First-principles data

compound, space group, functional, remark, result
rhombohedral Bi2Se3(0001) on an orthorhombic Y3TaO7(110) substrate, -, r²SCAN+rVV10, -, interface separation energy 0.603 J/m^2; d_min (film–substrate) 2.07 angstrom; interface dipole (ID) 0.521 eV
monolayer MoSSe (S side down) on TiSe2, -, r²SCAN+rVV10, -, unrelaxed W_sep 0.279 J/m^2; vertical distance between the monolayer and the surface 3.36 angstrom; work function Φ of the contact 5.52 eV; vacuum level shift on adding the 2D layer -0.802 eV
"trigonal Ti6O(0001) on a hexagonal Mg(0001) substrate, lattice match 2", -, r²SCAN+rVV10, -, interface separation energy 2.53 J/m^2; d_min (film–substrate) 2.79 angstrom; interfacial contact potential 0.679 eV
tetragonal Ba2ZrO4(001)/rhombohedral Bi2Se3(0001) heterojunction, -, r²SCAN+rVV10 with HSE06 band edges, -, barrier height for holes going from Ba2ZrO4 to Bi2Se3 0.163 eV; barrier height for electrons going from Bi2Se3 to Ba2ZrO4 4.55 eV
P-6m2 MoC(10-11) on Fddd TiSi2(111), -, r²SCAN+rVV10, -, interface separation energy 3.51 J/m^2; d_min (film–substrate) 1.93 angstrom; interfacial contact potential -0.576 eV
La2Ni4ZnGe3, "P-4m2, #115", r²SCAN, -, atomic volume 17 Å³ per atom
"trigonal Sm2O2S(0001)/cubic Si(111) heterojunction, lattice match 2", -, r²SCAN+rVV10 with HSE06 band edges, 4f levels left out, barrier height for holes going from Sm2O2S to Si -2.69 eV; barrier height for electrons going from Si to Sm2O2S 0.123 eV
"face-centered cubic Rh(111) on a rhombohedral CsICl2(01-12) substrate, lattice match 2", -, r²SCAN+rVV10, -, d_min (film–substrate) 2.34 angstrom; interface dipole (ID) -0.387 eV
ordered ZnTe0.125Se0.875, "P-4m2, #115", r²SCAN, -, incompressibility 63 GPa
"face-centered cubic Pt(111) on an orthorhombic WP2(010) substrate, lattice match 2", -, r²SCAN+rVV10, -, interface separation energy 2.93 J/m^2; d_min (film–substrate) 2.21 angstrom; interfacial contact potential 0.727 eV
"Pm-3m TmAu(100) on R-3c ScBO3(10-14), fit 2", -, r²SCAN+rVV10 with HSE06 band edges, this method failed a lab check: a barrier's change between two metals on one substrate; 4f levels left out, Ec − EF at the interface 0.964 eV; EF − Ev at the interface 5.35 eV
cubic PbSe(111) on a rhombohedral Ga2O3(0001) substrate, -, r²SCAN+rVV10, -, interface separation energy 0.822 J/m^2; d_min (film–substrate) 2.41 angstrom; interface dipole (ID) -0.328 eV